First-principles data

When Mn5Ga6 in Immm is calculated with r²SCAN, the electronic DOS in a window of about ±0.4 eV centered on the Fermi energy is 0.475 states/eV per atom, the spin polarization around the Fermi energy is -25.62 % and the largest atomic spin magnetic moment is 3.443 Bohr magnetons.
We ran HSE06 on K on the Sr site in SrIrIn₂ in Cmcm (1/8 substitution) and found that its electronic DOS in a window of about ±0.4 eV centered on the Fermi energy is 0.423 states/eV per atom.
When VRu₄Ge₃ in I4/mmm is calculated with LDA, the electronic DOS in a window of about ±0.4 eV centered on the Fermi energy is 0.616 states/eV per atom, the spin polarization around the Fermi energy is 42.10 % and the largest atomic spin magnetic moment is 0.745 Bohr magnetons.
When MgSc₂In in Fm3̄m is calculated with HSE06, the electronic DOS in a window of about ±0.4 eV centered on the Fermi energy is 0.577 states/eV per atom.